compound & symmetry & system & theory & result \\
\hline
Sc4AsTe3 & I4/mmm & I_Te (site 1 of 2), 1 in 12 & HSE06 & substitution energy 1.46 eV \\
Hf5Zr2N2 & C2/m & - & HSE06 & D(E) averaged from about 0.4 eV below to about 0.4 eV above E_F 0.637 states/eV per atom \\